Ga-Zn-O in the amorphous phase (Ga:Zn at. ratio 5:1), Ga atom (bonded to 5 O; 3.26 Å from the defect) at an O vacancy with one H 2.4 Å away (charge -1; as H on metal; the missing O was bonded to 2 Ga and 1 Zn; the metals nearest to the vacant site are Ga at 1.5 Å, Zn at 1.7 Å, Ga at 2.1 Å, Ga at 2.6 Å and Ga at 2.9 Å)
functional: HSE06 on r²SCAN geometries
remark: such values missed their lab check; a learned potential made the glass; metals trap two of the electrons
NQCC C_Q for Ga-71: 19.9 MHz